GaIr2Ca2 in Immm, orthorhombic by PET-OMAD-S (machine-learned potential) → isotropic shear modulus μ (Hill approximation) 39.78 GPa, polycrystalline Young's modulus (Hill) 105.1 GPa, Voigt-Reuss-Hill Poisson ratio ν_VRH 0.321, speed of sound (longitudinal, polycrystalline) 4.120 km/s, S-wave velocity of the polycrystalline material 2.114 km/s, Debye temperature from elastic constants 260.0 K
Pu2BiSb in P4/mmm by DFT-LDA → cell volume per atom 29.3 Å³ per atom
Y4Al5Zn in Amm2 by DFT (r2SCAN) → crystallographic density Dx 4.135 g/cm^3, avg. NN distance rNN 2.800 Å, unit-cell parameter a 4.471 Å, length of lattice vector b 3.674 Å, c-axis length 27.18 Å, mean nearest-neighbour (NN) distance of aluminum for a coordination number of 2 2.613 Å
Nb4AlC2 in Cmcm, Ge substituting for Al, 1 in 4 by HISS → DOS within ~0.4 eV of EF 0.304 states/eV per atom
alpha-cristobalite SiO2 in P4_12_12, tetragonal, (001) surface, 8.8 Å film by PET-OMat-S (machine-learned potential) → surface formation energy 1.91 J m⁻² [experimental value: SiO2 (phase not stated): mean surface energy = 0.307 J/m² (silica)]
BiCu3Ba2O6 in P4/mmm, tetragonal, (101) surface, 3.7 Å film by r2SCAN+rVV10 → DOS within ~0.2 eV of EF 1.180 states/eV per atom
Zn4Pt5W in P4/mmm, tetragonal, (101) surface, 8.3 Å film by HSE03 (remark: doubtful: it includes the strain energy of another functional's geometry) → surface formation energy 1.94 J m⁻²
FeVSc2O6 in P2_1/c, monoclinic by GAM (remark: doubtful: it includes the strain energy of another functional's geometry) → energy relative to the composition-weighted average of ScVO3 and ScFeO3 in their Pnma forms -0.666 meV/atom
CuRh3Ti2, (10-10)-cut slab, about 7 Å thick ({211} on the underlying cubic axes), with Mn for the outermost Cu by DFT (PBEsol) → magnetization M 0.32 μB per atom
Al4Pt2Co in R-3m, rhombohedral, (0001) surface, 6.8 Å film by DFT (PBEsol) → calculated energy band gap 0.00 eV
La4AuBr5 in C2/m, (010) surface, 8.1 Å film by DFT (PBEsol) → DOS within ~0.2 eV of EF 0.717 states/eV per atom
Sn2Ag4Se5 in R-3m, rhombohedral, (10-11) surface, 7.2 Å film by r2SCAN+D3(BJ)-ATM → DOS within ~0.2 eV of EF 0.513 states/eV per atom
Tl2PdCl6 in Fm-3m, cubic by DFT (r2SCAN) → direction-averaged hole mass mh (harmonic mean) 1.977 m₀
ordered Sr0.5Ca0.5Pt4B in P-31m, trigonal, neutral antisite platinum on the boron sublattice (PtB), 36-atom cell by DFT (r2SCAN) → mean radial shift ⟨Δr⟩ of the defect's first neighbours (negative if inward) 0.333 Å, maximum host-atom displacement 0.440 Å
NaCl-type MnN, bismuth atom occupying a manganese lattice site (BiMn), 1 in 16 by hybrid DFT (HSE06) (remark: not the ground state; doubtful) → energy of substitution 4.00 eV
delafossite CuAlO2 in R-3m, Ag substituting for Cu, 1 in 16 by DFT (PBEsol) → calculated widest band gap in the vicinity of the Fermi level 1.903 eV, calculated occupied-unoccupied gap 1.903 eV